In experiments on unstrained TaN (ε, hexagonal B35), the band gap is 0 eV (a metal, no gap). DFT (PBE) gives TaN (space group I41md) (+2% biaxial strain in the (001) plane, other dimensions held) a computed band gap of 0.64 eV.
DFT-LDA predicts that Mn5FeGe2 (space group Amm2) (+4.5% shear strain between [100] and [010]) has a computed band gap of 0.00 eV.